Task: estimate the rev-vdW-DF2 with HSE06 band edges result for Co on the Y site (Co(Y)) in YAl3N4 [Cm, #8] (ordered alloy, chemical potentials referenced to the elemental phases) (remark: not checked against measurements).
Answer: formation energy with Fermi level in mid gap 3.15 eV and most stable charge with Fermi level in mid gap 0.00 e

Q: What does r2SCAN with HSE06 band edges give for B on the O site (B(O)) in wurtzite beryllium monoxide [P6_3mc, #186] (atoms exchanged with reservoirs of the pure elements) (remark: not checked against measurements)?
A: The formation energy with Fermi level in mid gap is 12.38 eV and the most stable charge with Fermi level in mid gap is 0.00 e.

Q: What does r2SCAN with HSE06 band edges give for W on the Hf site (W(Hf)) in monoclinic hafnium(IV) oxide (atoms exchanged with reservoirs of the pure elements) (remark: not checked against measurements)?
A: The formation energy with Fermi level in mid gap is 5.60 eV and the most stable charge with Fermi level in mid gap is 1 e.

Task: estimate the rev-vdW-DF2 with HSE06 band edges result for an interstitial Ni atom (Ni(i)) in β-gallium sesquioxide (atoms exchanged with reservoirs of the pure elements) (remark: a lower state may be missing; not checked against measurements).
Answer: formation energy with Fermi level in mid gap 2.23 eV and most stable charge with Fermi level in mid gap 1 e

Task: estimate the HSE result for Ta on the Ti site (Ta(Ti)) in anatase titanium(IV) oxide [I4_1/amd, #141] (atoms exchanged with reservoirs of the pure elements) (remark: a hybrid suits this metal reservoir poorly; not checked against measurements).
Answer: formation energy with Fermi level in mid gap -1.05 eV, most stable charge with Fermi level in mid gap 1 e and formation energy with Fermi level at valence band top (charge +1) -2.89 eV

Q: What does r2SCAN with HSE06 band edges give for As on the N site (As(N)) in alpha-trisilicon tetranitride [P31c, #159] (6c Wyckoff site, 3 Si neighbors at an average of 1.73 Å, chemical potentials referenced to the elemental phases (Δμ_i = 0)) (remark: not converged with the cell's size; not checked against measurements)?
A: The formation energy with Fermi level in mid gap is 6.19 eV and the most stable charge with Fermi level in mid gap is 0.00 e.

Q: What does rev-vdW-DF2 with HSE06 band edges give for an interstitial As atom (As(i)) in cubic scandium sesquioxide [Ia-3, #206] (atoms exchanged with reservoirs of the pure elements) (remark: a lower state may be missing; not checked against measurements)?
A: The formation energy with Fermi level in mid gap is 4.66 eV and the most stable charge with Fermi level in mid gap is 1 e.

Q: What does rev-vdW-DF2 with HSE06 band edges give for vanadium (V, which isn't a vacancy) on La's site in hexagonal La2O3 [P-3m1] (with the pure elements as reservoirs) (remark: not checked against measurements)?
A: The formation energy with Fermi level in mid gap is 3.02 eV and the most stable charge with Fermi level in mid gap is 2 e.